Simulation summary

crystal  case  functional  remark  result
CH₂NH₂* dissociation into CH₂* and NH₂* on Mo(321)  -  optB88-vdW//rev-vdW-DF2  not checked against measurements  reaction energy relative to isolated adsorbed species, without coadsorbate interactions -1.11 eV
reaction Mo(N(CH3)2)2(NH3)* → Mo(HN(CH3)2)(N(CH3)2)(NH2)* on Mo/N-terminated β-Mo2N(001)  -  RPBE//rev-vdW-DF2  this method puts whole depositions too far uphill  reaction energy relative to isolated adsorbed species, without coadsorbate interactions -0.33 eV
CO dissociation (CO* → C* + O*) on Rh(111) with atomic carbon preadsorbed at 4.0 nm⁻²  surface cell area 1.01 nm²  r2SCAN+rVV10//rev-vdW-DF2  not checked against measurements; the slab's lower magnetic state isn't used  reaction energy relative to isolated adsorbed species, without coadsorbate interactions 1.62 eV
reaction Ru(C6H6)* → Ru(cyclo[CCHCHCHCHCH])* + H* on Ru(10-15)  -  RPBE//rev-vdW-DF2  this method puts whole depositions too far uphill  reaction energy relative to isolated adsorbed species, without coadsorbate interactions 0.26 eV
AlH(CH₃)F* → AlHF* + CH₃* on Al-terminated RuAl(100)  -  rev-vdW-DF2  this method puts whole depositions too far uphill  reaction energy relative to isolated adsorbed species, without coadsorbate interactions 0.63 eV
CH₂CCC* → CH₂C* + C2* on Ni/Si-terminated NiSi(111) with 13.0 Si/nm² preadsorbed  surface cell area 1.16 nm²  r2SCAN+rVV10//rev-vdW-DF2  not checked against measurements; the surface itself rearranges  reaction energy relative to isolated adsorbed species, without coadsorbate interactions 0.24 eV
the reaction CH3C(CH2)NH2* → CH3C(CH2)NH* + H* on Cu(111)  -  r2SCAN+rVV10//rev-vdW-DF2  not checked against measurements  reaction energy relative to isolated adsorbed species, without coadsorbate interactions 0.07 eV
Si(110), with one H on each top Si atom  etch step (*Si)(*SiH)SiCl2 → the surface without it + SiCl2(g) (SiCl2 leaving; once the site has reacted with 1 HCl), 1.25 nm² cell  r2SCAN+rVV10  not checked against measurements  reaction energy (to the adsorbed products, before desorption) 1.02 eV
scission of CH₃CNHCH₂* into CH₃CNCH₂* and H* on the (100) face of the δ phase of Ni₂Si terminated by Ni (axes b < a < c)  -  RPBE//rev-vdW-DF2  not checked against measurements  reaction energy relative to isolated adsorbed species, without coadsorbate interactions 0.30 eV
clean TiN(100)  reaction SiMe3(NEt2) → C7H18NSi* + H* (by C-H scission, on the surface's metal atoms; SiMe3(NEt2) = (diethylamino)trimethylsilane), 1.16 nm² supercell  r2SCAN+rVV10  not checked against measurements  ΔE_rxn (separated reactants → adsorbed products, surface annealed) -0.26 eV
borophosphosilicate glass (BPSG) with 3 B and 2 P atoms per 14 Si atoms (Si₂₈B₆P₄O₇₅ cell)  reaction P=O + HF → P(F)-OH of one molecule with one P=O bond, minimum encountered when sampling such bonds  rev-vdW-DF2 on r2SCAN+rVV10 geometries  the same calculation in r2SCAN+rVV10 missed its lab check on reaction energies; the glass is a bond-switching model  net reaction energy E_rxn (reference: molecule in vacuum and empty glass matrix, negative values favorable) -0.40 eV
hydroxylated rutile SnO₂(110) with 4.7 terminal and 4.7 bridging OH groups per nm²  reaction O-Sn(NMe2)3* → O-SnH(NMe2)2* + MeN=CH2 (β-hydride elimination; following O-H* + Sn(NMe2)4 → O-Sn(NMe2)3* + HNMe2; the grafted Sn is bonded to one O and one OH of the surface), 1.29 nm² surface cell  RPBE//r2SCAN+rVV10  not checked against measurements; sensitive to the slab's thickness  reaction energy including product desorption, at the best site found 0.18 eV
dissociation of adsorbed HCO into adsorbed CO and H on Co(0001)  -  rev-vdW-DF2  not checked against measurements  reaction energy relative to isolated adsorbed species, without coadsorbate interactions -1.08 eV
otherwise clean Si(001)-2×1 with one Ga atom substituted at the nearest equivalent top-layer site that is not bonded to the site  reaction Cl* + H* → HCl(g) (recombinative desorption) at neighbouring atoms of two dimers in one row (Si-Cl and Si-H), 2.36 nm² surface cell  RPBE//r2SCAN+rVV10  not checked against measurements  reaction energy including product desorption 2.05 eV; energy change of reaction up to the adsorbed products 1.98 eV; energy needed to release the adsorbed product into the gas phase 0.07 eV
RuCl₂(CO)₂* → RuCl₂(CO)* + CO* step on ruthenium/silicon-terminated CsCl-type RuSi(110)  -  r2SCAN+rVV10//rev-vdW-DF2  this method puts whole depositions too far uphill  reaction energy relative to isolated adsorbed species, without coadsorbate interactions -0.06 eV
reaction Ir(CH₂CHCH₂)* + H* → Ir* + CH₃CHCH₂* on Ir(111)  -  rev-vdW-DF2  this method puts whole depositions too far uphill  reaction energy relative to isolated adsorbed species, without coadsorbate interactions 0.93 eV
OH-terminated amorphous Al₂O₃ (7.2 OH nm⁻²)  reaction O-H* + MoCl5 → O-MoCl4* + HCl at a full inhibitor layer of butylsilane (bound by SiH3(nBu) + H* → SiC4H11* + H2; 2.7 per nm²), 1.11 nm² supercell  HSE06-D3(BJ)//r2SCAN+rVV10  not checked against measurements; one patch of a glass that a learned potential made; the separated products may be too high; the slab has a lower form  ΔE, separated reactants → separated products -0.66 eV
amorphous Si₃N₄ surface with 4.3 NH₂ nm⁻² and 4.3 NH nm⁻²  reaction NH2* + aniline → NHPh* + NH3, 1.16 nm² supercell  HSE06-D3(BJ)//r2SCAN+rVV10  not checked against measurements; its edge-sharing tetrahedra may be unusually reactive; one patch of a glass that a learned potential made; the slab has a lower form  adsorbed-product state energy with respect to the isolated reactants -0.86 eV; ΔE, separated reactants → separated products -0.35 eV; energy cost of desorbing the volatile by-product 0.51 eV
OH-terminated amorphous SiO₂ (4.1 OH nm⁻²)  reaction [C7H17NO2Si]H* + HfCl4 → [C7H17NO2Si]HfCl3* + HCl at a full inhibitor layer of (3-aminopropyl)triethoxysilane (bound by APTES + H* → SiC7H18NO2* + C2H6O; 1.4 per nm²), less one molecule per cell,, 1.45 nm² supercell  ωB97M-V//r2SCAN+rVV10  not checked against measurements; one patch of a glass that a learned potential made; the slab has a lower form  adsorbed-product state energy with respect to the isolated reactants 0.38 eV; ΔE, separated reactants → separated products 0.43 eV
decomposition of the OH adsorbate to H and O adatoms on silicon-terminated CoSi₂(111)  -  RPBE//rev-vdW-DF2  not checked against measurements  reaction energy relative to isolated adsorbed species, without coadsorbate interactions 0.30 eV
dissociation of adsorbed AlH₂(N(CH₃)₂) into adsorbed AlH₂ and adsorbed N(CH₃)₂ on Al/Sc-terminated Al₃Sc(111)  -  RPBE//rev-vdW-DF2  this method puts whole depositions too far uphill  reaction energy relative to isolated adsorbed species, without coadsorbate interactions 0.31 eV
surface reaction SiCl₂I₂(ads) → SiCl₂I(ads) + I(ads) on C49-TiSi₂(021) with Si termination (lattice parameters a < c < b)  -  optB88-vdW//rev-vdW-DF2  not checked against measurements; the surface itself rearranges; a bond is so stretched that an adsorbate may be little more than its pieces  reaction energy relative to isolated adsorbed species, without coadsorbate interactions -1.39 eV
amorphous SiC:H with a hydrogen content of 42 at.% (simulation cell Si₄₀C₄₄H₆₀)  reaction Si-C + HF → Si-F + H-C of one molecule with one Si-C bond, single 1.9 Å bond chosen for low E_TS, 4 C around the attacked Si and 4 Si around the leaving C, whose other bonds make 86°, 121° and 122° with this one  rev-vdW-DF2 on r2SCAN+rVV10 geometries  the same calculation in r2SCAN+rVV10 missed its lab check on reaction energies; the glass is a bond-switching model  net reaction energy E_rxn (reference: molecule in vacuum and empty glass matrix, negative values favorable) 0.32 eV
reaction TiI4* + SiH3* → TiI3* + SiH3I* on Si-terminated TiSi(210) (axes b < c < a)  -  rev-vdW-DF2  this method puts whole depositions too far uphill  reaction energy relative to isolated adsorbed species, without coadsorbate interactions -0.06 eV